Compound  Case  Functional  Remark  Maximum energy along the proposed reaction path, relative to the gas-phase reactant [eV]
SiBrI3* → SiBrI2* + I* on Si-terminated ZrSi2(021) (c < a < b)  -  r²SCAN+rVV10//rev-vdW-DF2  the same calculation in rev-vdW-DF2 missed its lab check; no saddle, as the path falls straight to the products; the top lies below the separated reactants or products  -0.82
Si2Cl6* splitting into 2 SiCl3* on Si-terminated NbSi2(10-12) precovered with 13.7 F per nm²  slab cell with a surface area of 1.53 nm²  optB88-vdW//rev-vdW-DF2  the same calculation in rev-vdW-DF2 missed its lab check on clean surfaces' barriers; the barrier may be too high, as the path starts above the reactants' lowest state; the surface itself rearranges; the layer rearranges into a higher form than its reference, and a lower one may exist; may include a further rebuilding of the surface; no saddle, and the path may rise further  2.51